Computed values

| crystal | space group | system | theory | remark | result |
|---|---|---|---|---|---|
| transition state for the gas-phase ligand-exchange reaction In(CH3)3 + Si2H6 → InH(CH3)2 + CH3SiH2SiH3 | - | via the spin-singlet route | ωB97X-D3(BJ) | - | bond-forming Si···C distance 2.23 Å; Mayer bond order of the incipient Si···C bond 0.63 |
| amorphous In-Ga-Zn oxide (In:Ga:Zn = 5:1:6) | - | In atom (bonded to 5 O; 3.82 Å from the defect) at an O vacancy holding one H (charge -1; as H on metal; the missing O was bonded to 2 In and 2 Zn; nearest metals Zn at 1.8 Å, In at 2.0 Å, Zn at 2.3 Å, In at 2.7 Å and In at 3.7 Å) | HSE06 on r2SCAN geometries | such values missed their lab check, which had only other elements; a learned potential made the glass; it may ionize in a larger cell; metals trap two of the electrons, and in HSE06 such forms are almost never as stable as charge +1 | ¹¹⁵In NMR quadrupolar coupling parameter C_Q 221 MHz |
| amorphous In-Ga oxide (In:Ga = 1:2) | - | In atom (bonded to 6 O; 3.87 Å from the defect) at interstitial H (charge -1; as H on metal; nearest metals In at 1.8 Å, Ga at 1.9 Å, Ga at 3.2 Å, In at 3.3 Å and Ga at 3.7 Å) | LAK on r2SCAN geometries | such values missed their lab check, which had only other elements; a learned potential made the glass; usually not the lowest form at this charge | ¹¹⁵In NMR quadrupolar coupling parameter C_Q 162 MHz |
| monoclinic HfO2(001) (aminated, bridging NH2: 3.8 nm⁻², bridging OH: 3.8 nm⁻²) | - | full inhibitor layer of aniline (bound by aniline + NH2* → C6H6N* + NH3), inhibitor coverage 3.8 nm⁻² (molecules), 1.06 nm² cell | optB88-vdW//r2SCAN+rVV10 | r2SCAN+rVV10 missed its lab check on layers' densities and losses; the slab has a lower form | mean reaction energy per molecule -0.23 eV; reaction energy for reinstating the most weakly bound molecule in the layer -0.39 eV |
| otherwise H-terminated Ge(110) | - | band of the rock of GeH3 bonded to Ge (2 modes per cell) at the reacting site before the step GeH3* → GeH* + H2(g) (at two bonded surface atoms (Ge-GeH3 and Ge-H)), cell area 1.4 nm² | rev-vdW-DF2 | - | intensity-weighted mean harmonic frequency 433 1/cm |
| gas-phase dissociative ionization e⁻ + Se(OMe) → Se⁺ + OCH3 + 2 e⁻ | - | - | CCSD(T)//ωB97X-D3(BJ) | not checked against measurements | 0 K thermochemical limit for the reaction 11.97 eV |
| the gas-phase dissociative ionization e⁻ + AlCl(NHtBu) → AlCl + NHtBu⁺ (rearranged) + 2 e⁻ | - | - | CCSD(T)//ωB97X-D3(BJ) | not checked against measurements | 0 K thermochemical limit for the reaction 7.27 eV |
| clean W(110) surface | - | Si atom (in ClSi; bonded to Cl, and to 3 W of the surface) of the adsorbed product of the step SiH2Cl2 → SiH2Cl* + Cl*, coverage 0.88 × 10¹⁴ cm⁻² | PBEsol ΔSCF on r2SCAN+rVV10 geometries | not checked against measurements; the product may have lower forms | Si 2p3/2 XPS chemical shift vs. Si bonded to 2 H and 2 Cl in SiH2Cl2 vapor with the adsorbate-free surface's work function added -3.34 eV |
| gas-phase reaction GeMe4 + NH3 → GeMe3(NH2) + CH4 | - | - | ωB97M-V//PBE0-D3(BJ) | not checked against measurements | ΔrH(298 K) -23.6 kJ/mol; free energy change ΔG for the reaction at 298 K, 1 bar -27 kJ/mol; free energy change ΔG for the reaction at 500 K, 1 bar -29 kJ/mol; free energy change ΔG for the reaction at 700 K, 1 bar -32 kJ/mol |
| one N atom replacing one O atom in amorphous In-Ga-Zn oxide (In:Ga:Zn atomic ratio 2:3:1) | - | mean across sites, EF at CBM, reservoirs ½N2 and ½O2 | HISS | a learned potential made the glass; not checked against measurements, and a related check on crystals missed; a single hole may be bound too weakly | charged-state formation energy (q = 0) 4.84 eV |
| gaseous SBr2⁺ | - | doublet, cation of: sulfur dibromide | ωB97X-D3(BJ) | - | distance between the central S atom and a coordinating Br atom 2.087 Å; angle subtended at S by two Br atoms 107 deg |
| Si–O bond cleavage in Si(OSiH3)(OH)2-OSiH3 (SiO2 cluster model) by two HF molecules in aqueous solution | - | associative mechanism, 3 additional explicit waters, preformed etchant complex at 1 mol/L | LC-ωPBE-D3(BJ)/SMD//B3LYP-D4 | this method missed its lab check; in ωB97M-V/SMD it lies below a neighboring minimum, so is no barrier from that side | ΔG‡(TS2, H transfer) measured from the separated reactants at 25 °C 44.5 kJ/mol |
| gaseous Pt(acac)⁻ | - | triplet, anion of: (acetylacetonato)platinum | B2GP-PLYP-D3(BJ)//ωB97X-D3(BJ) | the singlet is spin-contaminated, so the true gap may differ much | singlet–triplet electronic energy gap (ES − ET) 0.16 eV |
| amorphous HfO2 film on amorphous InGaZnO4 | - | Zn atom (bonded to 4 O at 1.92 to 1.98 Å; 6.3 Å into the amorphous InGaZnO4 from the interface) in a stack | r2SCAN ΔSCF on HSE06 geometries | atoms' shifts narrowly missed their lab check; one small model of the interface | Zn 2p chemical shift from the average binding energy in the bulk-like region of the amorphous InGaZnO4 -0.26 eV |
| the reaction NH3* + Cl* → NH2* + HCl* on Si-terminated PtSi(011) (axes b < a < c) | - | - | RPBE//rev-vdW-DF2 | - | E_act vs. separately adsorbed reactants 1.30 eV |
| vapor-phase GaCl3(AsH3) splitting into neutral GaCl3 and AsH3 fragments | - | - | B2GP-PLYP-D3(BJ)//ωB97X-D3(BJ) | not checked against measurements | ΔE_diss(0 K) 0.65 eV |
| Sc_Ti at the 180° (100) domain wall in tetragonal PbTiO3 | - | under SrTiO3 epitaxial constraint on a and b, charge state -1, defect at (0.5, 0.5, 0.5) in paraelectric-cell coordinates, wall area per defect 65 Å², wall advancing as a flat plane | r2SCAN+rVV10 | not checked against measurements | domain-wall motion barrier without the defect, for the same wall area 0.317 eV |
| Ta2Si | I4/mcm | off-center C on Ta's site | RPBE | not checked against measurements | formation energy relative to the most stable C site in the extreme Ta-rich limit, where a native defect has zero formation energy 5.26 eV; formation energy relative to the most stable C site in the extreme Si-rich limit, where a native defect has zero formation energy 0.87 eV; formation energy above that of the most favorable C site, for chemical potentials at the middle of their allowed range 2.40 eV |
| the gas-phase reaction Zn(C2H5)(acac) → Zn(acac) + C2H5 | - | acac: acetylacetonate | rev-vdW-DF2//PBE0-D3(BJ) | not checked against measurements | heat of reaction, ΔH, at 298 K 272.8 kJ/mol |
| amorphous Si3N4 with surface densities of 4.3 NH2 and 4.3 NH per nm² | - | reaction N-H* + MoO2Cl2 → N-MoO2Cl* + HCl at a full inhibitor layer of 1,2-ethanedithiol (bound by ethanedithiol + NH2* → C2H5S2* + NH3; 3.4 per nm²), less one molecule per cell,, 10 Pa gas pressure, 1.16 nm² cell | transition-state theory on ωB97M-V//r2SCAN+rVV10 | not checked against measurements; an unconfirmed saddle; its edge-sharing tetrahedra may be unusually reactive; one patch of a glass that a learned potential made; the reference layer relaxed to a lower form; the slab has a lower form; with estimated vibrations | log10 of the site-normalized net reaction rate in s⁻¹ at 250 °C, with competing channels neglected -1.6; log10 of the site-normalized net reaction rate in s⁻¹ at 400 °C, with competing channels neglected -1.7; log10 of the site-normalized net reaction rate in s⁻¹ at 550 °C, with competing channels neglected -1.6 |
| the gas-phase reaction MoH2Cp2 + SiCl(OSiH3)3 → MoH2CpCl + Si(OSiH3)3(cyclo[CHCHCHCHCH]) | - | second reactant: a molecular model of a chloride; surface modeled: silica | PBE0-D3(BJ)//ωB97X-D3(BJ) | not checked against measurements; the saddle lies below the separated products | ΔH‡(298 K) relative to separated reactants on the singlet surface 176.2 kJ/mol |
| cubic Sc2O3 | Ia-3 | interstitial C | r2SCAN with HSE06 band edges | a lower state may be missing; an unsure finite-size correction | E_ZPL (electron capture, initial charge +4) 2.93 eV; reorganization energy for electron capture by the q = +4 defect 1.65 eV; average vibrational quantum for electron capture by a centre of charge +4 55 meV; lower-bound Huang-Rhys factor for capture of an electron by the defect with charge +4 29.9; classical activation energy for non-radiative electron capture by a centre of charge +4 0.25 eV; photoluminescence linewidth at 300 K for recombination of a conduction-band electron with the defect in charge state +4 0.80 eV |
| gaseous WH2(HCOO)Cp | - | - | r2SCAN-D4//ωB97X-D3(BJ) | - | singlet–triplet energy difference (triplet minus singlet) 16.2 kJ/mol |
| polar orthorhombic (Pca21) ZrO2 with Y on 6.25% of the cation sites, Ti on 3.12% of the cation sites and compensating vacancies on 1.56% of the O sites | - | stress-free, one quasi-random Zr29Y2TiO63 cell, uniform polarization reversal through the tetragonal structure | r2SCAN+rVV10 | this method missed its lab check; real films switch at far lower fields | forward-switching intrinsic Ec, from the steepest gradient of the energy–polarization path 6.8 MV/cm; intrinsic coercive field from the maximum slope of the switching path, backward 6.6 MV/cm |
| amorphous In-Ga-Zn-O (In:Ga:Zn = 1:1:2) | - | Zn atom (with a share of the trapped electrons; neighbours O at 1.94, 1.96 and 2.16 Å; nearest metal Zn at 2.53 Å; 2.77 Å from the defect) at interstitial H (charge -1; as a hydroxyl; nearest metals Ga at 2.5 Å, Zn at 2.8 Å, In at 2.9 Å, Ga at 3.0 Å and Zn at 3.3 Å) | DFT (r2SCAN) | a learned potential made the glass; metals trap two of the electrons, and in HSE06 such forms are almost never as stable as charge +1; includes a lasting rearrangement of the glass | change in atomic-sphere s occupancy Δns (same atom, with the defect minus without) 0.09 |
| bare Ru(0001) | - | reaction Hf(NMe2)4 → Hf(NMe2)3* + NMe2* (Hf(NMe2)4 = tetrakis(dimethylamido)hafnium) at a full inhibitor layer of hexamethyldisilazane (bound by SiMe3(NHSiMe3) → Si2C6H18N* + ½ H2; 1.9 per nm²), 1.57 nm² cell | optB88-vdW//r2SCAN+rVV10 | not checked against measurements; the inhibitors move aside, over an unknown barrier | ΔE_rxn (separated reactants → adsorbed products) 0.05 eV |
| clean TiN(100) surface | - | reaction pyridine → C5H4N* + H* (by C-H scission, with the H going to the surface's N), 1.16 nm² supercell | optB88-vdW//r2SCAN+rVV10 | not checked against measurements; its electronic state is in doubt | ΔE_rxn (separated reactants → adsorbed products) -0.06 eV |
| TiSi2 | Fddd | randomly placed interstitial O atoms, 11.9 per 100 lattice sites | r2SCAN on PBEsol geometries | the interstitials may not be on their most stable site; not fully relaxed | DOS at EF 0.33 states/(eV atom) |
| Ca/Ta co-substituted wurtzite GaN with cation-site fractions of 25% Ca and 12.5% Ta | - | zero stress, one Ga30Ca12Ta6N48 special quasirandom structure (SQS) | hybrid DFT (HSE06) | not checked against measurements | ε11^S (static, ⊥ c) 11.60; static dielectric constant parallel to c at constant strain, ε∥^S 14.89 |
| B4C | Cm | O on C's site, on the 2a site with 4 B neighbours at a mean 1.56 Å | r2SCAN with HSE06 band edges | the host's gap may be too narrow | (2+/0) charge transition level above the VBM 0.55 eV; (2+/0) charge transition level below the CBM 3.24 eV |
| RhAl | Pm-3m | freestanding 1.89 nm (110) film, 9-layer slab at 300 K, current in the [001] direction | PBEsol + non-self-consistent spin-orbit coupling on rescaled r2SCAN geometries | not checked against measurements | width-normalized ballistic conductance 13.1 G₀/nm; ballistic electrical conductance divided by cross-section area 0.536 ×10¹⁵ S/m²; (G_bal/A)/(G_bal/A)_bulk 1.12; fraction of bulk conductivity at the same constant scattering time 0.903 |
| MoSi2 | I4/mmm | Si-site Ir | DFT (PBEsol) | not checked against measurements | formation energy relative to the most stable Ir site in the extreme Mo-rich limit, where a native defect has zero formation energy 0.00 eV; formation energy relative to the most stable Ir site in the extreme Si-rich limit, where a native defect has zero formation energy 6.78 eV; formation energy above that of the most favorable Ir site, for chemical potentials at the middle of their allowed range 2.47 eV |